At the r2SCAN level, Sr2MnRh4Ge3 (P-4m2) shows a worst-axis ρ_0λ of 29.7 ×10⁻¹⁶ Ω m².
According to r2SCAN, tetragonal Pd2AgTl (P4/mmm, No. 123) has a worst-axis ρ_0λ of 33.4 ×10⁻¹⁶ Ω m².
At the r2SCAN level, orthorhombic Ca4Au3In (Pmm2, No. 25) shows a worst-axis ρ_0λ of 33.2 ×10⁻¹⁶ Ω m².
According to r2SCAN, hexagonal AgAu4Bi (P6/mmm, No. 191) has a worst-axis ρ_0λ of 14.0 ×10⁻¹⁶ Ω m².
According to r2SCAN, Ni2PdGe2 (Pm) has a worst-axis ρ_0λ of 18.9 ×10⁻¹⁶ Ω m².
At the r2SCAN level, tetragonal Y5Rh4Sn (P4/mmm, No. 123) shows a worst-axis ρ_0λ of 28.1 ×10⁻¹⁶ Ω m².
According to r²SCAN+rVV10, tetragonal BaLaGa (P4/nmm, No. 129) has a worst-axis ρ_0λ of 223 ×10⁻¹⁶ Ω m².
According to r2SCAN, tetragonal Ru2NbAl (P4/mmm, No. 123) has a worst-axis ρ_0λ of 49.8 ×10⁻¹⁶ Ω m².
According to r2SCAN, Sr2MgPt3Sn4 (P-4m2) has a worst-axis ρ_0λ of 22.5 ×10⁻¹⁶ Ω m².
According to r2SCAN, tetragonal La2IrPt3Ge4 (P-4m2, No. 115) has a worst-axis ρ_0λ of 56.4 ×10⁻¹⁶ Ω m² and a transport spin polarization of 0.0 %.
According to r²SCAN+rVV10, Cs3AgSn2Cl9 (P-3m1) has a worst-axis ρ_0λ of 80.9 ×10⁻¹⁶ Ω m².
At the r²SCAN+rVV10 level, Y8Pt3AsTe4 (R-3m) shows a worst-axis ρ_0λ of 35.2 ×10⁻¹⁶ Ω m².
According to r2SCAN, ZrTiCN (R3m) has a worst-axis ρ_0λ of 10.3 ×10⁻¹⁶ Ω m².
According to r²SCAN+rVV10, Rb2MnAlSe4 (Fddd) has a worst-axis ρ_0λ of 177 ×10⁻¹⁶ Ω m² and a transport spin polarization of 100 %.
According to r²SCAN+rVV10, orthorhombic Y3Sb2Se (Immm, No. 71) has a worst-axis ρ_0λ of 28.0 ×10⁻¹⁶ Ω m².
At the r2SCAN level, orthorhombic VRu (Pmma, No. 51) shows a worst-axis ρ_0λ of 43.3 ×10⁻¹⁶ Ω m².